Computed values

Be2Cd3SSe4 [Imm2]
functional: r²SCAN
bulk modulus: 60 GPa

FeIr2Ga3 [P4/mmm]
functional: PET-OMat-S (machine-learned potential)
bulk modulus: 194 GPa

VCoCd2 [P4/mmm]
functional: MACE-MPA-0 (machine-learned potential)
bulk modulus: 107 GPa

RuPd2Si4 [R-3m]
functional: MACE-MPA-0 (machine-learned potential)
bulk modulus: 148 GPa

YCoIn [C2/m]
functional: GGA-PBEsol
bulk modulus: 84 GPa

HfMnCrO6 [P312]
functional: MACE-MPA-0 (machine-learned potential)
bulk modulus: 195 GPa

SrSiOSe2 [P212121]
functional: GGA-PBEsol
bulk modulus: 25 GPa

Pt2CuZn [Fm-3m]
functional: GGA-PBEsol
bulk modulus: 217 GPa